[r²SCAN] Na₄Cr₃UO₁₄ (space group P-1): energy of formation = -2.25 eV/atom
[GW (G0W0 from r²SCAN)] CaCrO4 (space group I41/amd): theoretical least direct gap = 4.74 eV, quasiparticle weight at valence top = 0.74, quasiparticle weight at conduction bottom = 0.75
[r²SCAN+U+rVV10] K₂InVCl₆ (space group P-1): nearest neighbours (V–Cl) = 2.35 Å, nearest neighbours (In–Cl) = 2.97 Å, nearest neighbours (K–Cl) = 3.13 Å
[r²SCAN+U] MgGe₂VO₆ (space group P2₁/c): field gradient Vzz (Mg) = -2.06 ×10²¹ V/m², field gradient's asymmetry (Mg) = 0.06, quadrupole coupling size (Mg) = 9.92 MHz, highest NQR line (Mg) = 2.98 MHz, field gradient Vzz (V) = 0.90 ×10²¹ V/m², field gradient's asymmetry (V) = 0.85